{"compound": "Pu (plutonium)", "space_group": "I4/mmm", "method": "MS1", "N(E) within ~0.4 eV of EF [states/eV per atom]": 2.756, "maximum local spin moment [μB]": 4.286}
{"compound": "ordered In0.5Al0.5P0.5As0.5", "space_group": "P3m1", "method": "DFT (r2SCAN)", "enthalpy of formation [eV/atom]": -0.48}
{"compound": "Pu2SOBr2", "space_group": "P-4m2", "method": "hybrid DFT (HSE06)", "remark": "doubtful", "computed band gap Eg [eV]": 2.20}
{"compound": "HgCd4SSe4", "space_group": "R3m", "method": "DFT (r2SCAN)", "CBM effective mass [m₀]": 0.06}
{"compound": "Cu4Zn5", "space_group": "I4/mmm", "system": "+2% biaxial strain in the (001) plane", "method": "DFT (r2SCAN)", "N(E) within ~0.2 eV of EF [states/eV per atom]": 0.228, "mean in-plane normal stress in the tension-positive convention [GPa]": 1.299}
{"compound": "LiAlS2", "space_group": "R-3m", "method": "PET-OMat-S (machine-learned potential)", "softest optical mode frequency at q = 0 (negative if unstable) [cm^-1]": -199.2}
{"compound": "Mg4NiSTe4", "space_group": "I-4", "method": "mBEEF", "computed band gap Eg [eV]": 0.00}
{"compound": "Rh2Pt3Cu2", "space_group": "R3m", "method": "DFT (r2SCAN)", "average volume per atom [Å³ per atom]": 14.0}
{"compound": "FeZn7", "space_group": "Fm-3m", "method": "DFT (r2SCAN)", "N(E) within ~0.2 eV of EF [states/eV per atom]": 0.280, "electron spin polarization in an energy window around EF [%]": -7.00, "maximum local spin moment [μB]": 2.712}
{"compound": "PuSi3", "space_group": "Pm-3m", "method": "DFT (r2SCAN)", "remark": "not the ground state", "⟨vF⟩ [10⁵ m/s]": 2.958, "electron spin polarization in an energy window around EF [%]": 47.39, "maximum local spin moment [μB]": 4.784}
{"compound": "ordered Cs0.5Rb0.5Ag3Te2", "space_group": "C2/m", "system": "under uniaxial strain of +0.8% in the [001] direction", "method": "DFT (r2SCAN)", "energy relative to the unstrained structure [meV/atom]": 0.094, "uniaxial stress (tension positive) [GPa]": 0.100}
{"compound": "Sr2MnO3", "space_group": "C2/c", "system": "+2% biaxial strain in the (001) plane", "method": "rigid-ion Morse (force field)", "remark": "not the ground state", "average volume per atom [Å³ per atom]": 16.4}